r²SCAN+rVV10 gives C24H20Mn3N10O10 (P-1) a nearest neighbours (O–H) of 0.98 Å, a nearest neighbours (C–H) of 1.08 Å, a nearest neighbours (N–N) of 1.15 Å, a nearest neighbours (C–O) of 1.25 Å, a nearest neighbours (C–N) of 1.34 Å and a nearest neighbours (C–C) of 1.38 Å.
r²SCAN + spin-orbit coupling predicts that La2BiO5 (C2) has a valence spin splitting of 66 meV, a conduction spin splitting of 0.00 meV and a conduction spin splitting coefficient α of 0.07 eV Å.
r²SCAN+rVV10 predicts that Sn3SbTe2 (Immm) has a band centre from the Fermi level (filled shells, Sb 5p) of -2.89 eV, an electrons per atom (filled shells, Te 5s) of 1.8, a band centre from the Fermi level (filled shells, Te 5s) of -11.46 eV, an electrons per atom (filled shells, Te 5p) of 4.3 and a band centre from the Fermi level (filled shells, Te 5p) of -3.01 eV.
HSE06 gives RbInMo2O8 (rubidium indium molybdate) (P-3m1) a calculated least direct gap of 5.71 eV and a calculated band gap with spin-orbit coupling of 5.70 eV.
r²SCAN gives YFeCo2 (R-3m) a log moment slope with log volume of 0.75 and a hydrostatic bulk modulus of 128 GPa.
r²SCAN predicts that Ba2Pd3As (Pmm2) has an interband ε2 (0.5 eV) of 34, an interband ε2 (0.75 eV) of 19, an interband ε2 (1 eV) of 23, an interband ε2 (1.25 eV) of 15, an interband ε2 (1.5 eV) of 11 and an interband ε2 (2 eV) of 11.
r²SCAN predicts that MgRh5 (Cmmm) has a states at the Fermi level per eV per atom of its element (Rh 4d) of 1.37.
r²SCAN predicts that Hf3NiPd2GaAl2 (Amm2) has a colour CIELAB (L*) of 79, a colour CIELAB (a*) of 0.00, a colour CIELAB (b*) of 3 and a colour CIELAB (C*) of 3.